DFT results

* CaZn (P4/mmm): RPA@r²SCAN E − E(Cmcm) 23.11 meV per atom